DFT-PBEsol run on tantalum(110) surface in Im-3m, No. 229, 7.0 Å thick finished: density of states within about 0.2 eV of the Fermi level = 1.361 states/eV per atom
DFT (LDA) run on Sb₂As₂Se₃Te₃ in Cm, No. 8, neutral vacancy on the Te sublattice (site 2 of 3), relative to the pure elements, supercell of 30 atoms (remark: doubtful: it includes the strain energy of another functional's geometry) finished: formation energy = 1.36 eV
DFT-PBEsol run on HfZr3 in P-6m2 finished: lattice constant a = 3.180 Å, lattice constant c = 10.17 Å, density = 8.431 g/cm³, mean distance to the nearest neighbour = 3.127 Å, shortest distance between two atoms = 3.118 Å
r2SCAN+D4 run on InGaAsP(11-20) surface in P3m1, No. 156, 4.1 Å thick finished: theoretical band gap = 2.14 eV
DFT (LDA) run on hexagonal molybdenum ditelluride, two-dimensional crystal, N = 2 layers finished: electron effective mass = 0.55 electron masses
HSEsol run on In₂AlP₂As(11-20) surface in P3m1, No. 156, 6.2 Å thick finished: electron affinity = 4.54 eV
DFT (r2SCAN) run on TiMoCN in P3m1, No. 156, W incorporated on the Mo sublattice, 1 in every 9 substituted (remark: doubtful: the cells may differ in a second way, such as a distortion that only some of them made, so their differences needn't come from the stated change) finished: density of states within about 0.4 eV of the Fermi level = 0.560 states/eV per atom
PET-OMat-S (machine-learned potential) run on Cd₂HgZn₅S₈ in Pm, No. 6 finished: volume = 22.4 Å³ per atom